Calculations on a vacancy of Si next to interstitial H in alpha-quartz SiO2 in P3221 with HSE06 (remark: v_Si–H_i(-1) may not be converged) yield a (0/−1) defect level above the top of the valence band of 3.39 eV, a (0/−1) defect level below the bottom of the conduction band of 4.39 eV, a (−1/−2) defect level above the top of the valence band of 4.41 eV and a (−1/−2) defect level below the bottom of the conduction band of 3.37 eV.
With r2SCAN with HSE06 band edges, we obtain for Mg on Ta's site in corundum-type Mg4Ta2O9 in P-3c1 (in the growth that favours it most) (remark: further charges may be stable) a formation energy E_f of the defect with charge +2 for a Fermi level at the top of the valence band of 3.70 eV, a formation energy E_f of the defect with charge +1 for a Fermi level at the top of the valence band of 4.39 eV, a formation energy E_f of the defect with charge 0 for a Fermi level at the top of the valence band of 5.38 eV, a formation energy E_f of the defect with charge -1 for a Fermi level at the top of the valence band of 7.12 eV, a formation energy E_f of the defect with charge -2 for a Fermi level at the top of the valence band of 8.67 eV and a formation energy E_f of the defect with charge -3 for a Fermi level at the top of the valence band of 11.75 eV.
Calculations on a substitutionally disordered alloy of Ca2GaAlO5 in #46 with HSE06 yield a computed fundamental gap including spin–orbit effects of 4.66 eV and a computed bowing parameter b of the energy gap of 0.00 eV.
With r2SCAN, we obtain for a (100) slab of orthorhombic W2C in #58 (a half layer of C termination above W) an out-of-plane displacement of outer carbon atoms (positive away from the slab centre) of -0.25 Å.